| Crystal | System | Theory | Remark | Result |
|---|---|---|---|---|
| a-In$_{2}$O$_{3}$ | In atom (bonded to 6 O at 2.10 to 2.24 Å), defect-free, melt-quenched sample 7 | HSE06 on r2SCAN geometries | such values missed their lab check, which had only other elements; a learned potential made the glass | quadrupole coupling C_Q of ¹¹⁵In -141 MHz |
| Ge(111), with one H on each top Ge atom | band of the rock of CH3 bonded to N (the 2nd highest in wavenumber of 3 such; 3 modes per cell) at the reacting site after the step Ge-H* + Hf(NMe2)4 → Ge-Hf(NMe2)3* + HNMe2, 1.2 nm² cell | r2SCAN+rVV10 | not checked against measurements; the product may have lower forms | infrared intensity (per cell, field normal to the surface) 4.6 km/mol |
| wurtzite AlN with Ca on 8.33% of the cation sites and Zr on 8.33% of the cation sites | (0001) film at +1% biaxial strain, one quasi-random Al40Ca4Zr4N48 cell, uniform polarization reversal through the layered hexagonal structure | r2SCAN+rVV10 | - | mean travel of the anions relative to the cations 1.092 Å; effective charge of an anion over its travel -3.03 e |
| amorphous Ru$_{72}$W$_{18}$C$_{10}$ (a-Ru$_{72}$W$_{18}$C$_{10}$) | melt-quenched, static structure | PBEsol + Kubo-Greenwood | the same calculation in r2SCAN missed its lab check on glasses; one sample is partly crystalline; a learned potential made the glass | residual resistivity 108 μΩ cm |